Calculated properties

Within PBEsol, GeC (space group Cm) (+2.4% [010] uniaxial strain) is found to have an average volume per atom of 12.5 Å³/atom.